r2SCAN run on monoclinic Li8(O2)(PO4)2 (#12) finished: net spin moment = 0.00 Bohr magnetons per atom
r2SCAN run on orthorhombic NiCuZn (#65) finished: net spin moment = 0.00 Bohr magnetons per atom
r2SCAN run on hexagonal Pr2O3 (remark: 4f moments left out) finished: net spin moment = 0.00 Bohr magnetons per atom
r2SCAN run on BaPd5 (P6/mmm) finished: net spin moment = 0.00 Bohr magnetons per atom
r2SCAN run on La3Au2Si2 (Immm) finished: net spin moment = 0.00 Bohr magnetons per atom
r2SCAN run on monoclinic Cd(HF)(AsF6)2 (#14) finished: net spin moment = 0.00 Bohr magnetons per atom
PBE run on Ba2As (P-3m1) finished: net spin moment = 0.00 Bohr magnetons per atom
r2SCAN run on orthorhombic Pd5P (#63) finished: net spin moment = 0.00 Bohr magnetons per atom